{"formula": "2H-WS2", "sg": "P63/mmc", "case": "C_{S}–C_{S}, 2H phase, experimental lattice parameters, charge state -2, D3h symmetry", "xc": "RPBE", "length of the defect's C-C bond [Å]": 1.761}
{"formula": "AlN", "case": "C_{N}–C_{N}, Cs-symmetric defect, net charge +4", "xc": "RPBE at r²SCAN's lattice", "length of the defect's C-C bond [Å]": 1.277}